r2SCAN molecular dynamics run on reconstructed clean m-HfO2(001) surface, subsequently with O exchanged for 2 Br (0.9 per nm²), recoil ejection of HfBr from the surface, kick along the outward normal to the group HfBr as a whole with ligands that it shared with its neighbours, which has 4 Hf-O and 1 Hf-Br bonds to the surface and whose Hf lies 1.93 Å below the highest atom, 1.06 nm² cell at 0 K, one trajectory after a recoil of 22.05 eV, the departing fragment being the kicked atoms with any ligands that hung on them, less any that have broken away finished: E⊥ of the departing fragment at 118.91 fs = 5.90 eV, E⊥ of the departing fragment at 142.34 fs = 4.42 eV, E⊥ of the departing fragment at 175.34 fs = 3.02 eV, E⊥ of the departing fragment at 211.34 fs = 2.19 eV, E⊥ of the departing fragment at 250.34 fs = 2.26 eV
r2SCAN molecular dynamics run on TiN(100) partially O-substituted on the N sublattice at 11.2 per nm², initially bare, recoil ejection of TiO from the surface, kick along the outward normal to the group TiO as a whole with ligands that it shared with its neighbours, which has 4 Ti-O and 3 O-Ti bonds to the surface and whose Ti lies 0.88 Å below the highest atom, 0.71 nm² cell at 0 K, one trajectory after a recoil of 7.328 eV, the departing fragment being the kicked atoms with any ligands that hung on them, less any that have broken away finished: E⊥ of the departing fragment at 175.71 fs = 0.27 eV, E⊥ of the departing fragment at 178.51 fs = 0.26 eV